Computed values

Within DD-PBE0 on HSE06 geometries, Tc on Mg's site in MgO (Fm-3m) (charge 0, spin 1/2, about D4h symmetry, nucleus: Mg with 6 O at 2.09 to 2.12 Å, 2.99 Å from the atom with the most spin, mean of 4 alike) is found to have a C$_{Q}$(²⁵Mg) of 0.90 MHz and an integrated spin magnetization in the atom's Voronoi volume of 0.002 electrons.